According to r2SCAN+rVV10, Mn₁₃Ge₂ in No. 2 has a bulk modulus K of 79 GPa.
According to r2SCAN+rVV10, Sn2Te2Se in R-3m has a bulk modulus K of 34 GPa.
According to r2SCAN, MgRhBi₂ in No. 164 has a bulk modulus K of 69 GPa.
At the r2SCAN level, PdCu₃Ga₈ in No. 123 shows a bulk modulus K of 98 GPa.
At the r2SCAN+rVV10 level, Ag₈Cd₄SnSi₃Te₈Se₈ in No. 5 shows a bulk modulus K of 45 GPa.
According to r2SCAN, CoGa₂ in No. 70 has a bulk modulus K of 112 GPa.
According to r2SCAN, Hf₆PtBi₂ in No. 189 has a bulk modulus K of 126 GPa.
At the r2SCAN level, Y2Cu2Ge3 in Cmcm shows a bulk modulus K of 102 GPa.
According to r2SCAN, TbPdIn in No. 189 has a bulk modulus K of 96 GPa.
According to LDA, LaPd₃Pt₂ in No. 65 has a bulk modulus K of 187 GPa.
According to r2SCAN, Li₁₃Ni₉O₂₂ in No. 2 has a bulk modulus K of 134 GPa.
At the r2SCAN level, Cu₂ZnSiSeS₃ in No. 8 shows a bulk modulus K of 84 GPa.